Computed values

We ran DFT (LDA) on Hf4PtPd [P4/mmm] (+2.4% uniaxial strain along [001]) and found that its volume is 18.4 Å^3/atom.